Task: estimate the r²SCAN+rVV10 result for the (-111) facet of triclinic mercury gold indium selenide (Hg7AuIn32Se24) (No. 1).
Answer: surface energy 0.44 J/m²

Task: estimate the r2SCAN meta-GGA result for the (001) facet of tetragonal Mn2Fe intermetallic (No. 139).
Answer: surface energy 1.80 J/m²

Q: What does r2SCAN meta-GGA give for orthorhombic strontium indium sulfide (No. 74)?
A: The density is 4.12 g/cm³, the energy above competing phases is 142 meV/atom and the cohesive energy is 3.77 eV/atom.

Task: estimate the r2SCAN meta-GGA result for Ca2Sn (Pnma).
Answer: formation energy -0.77 eV per atom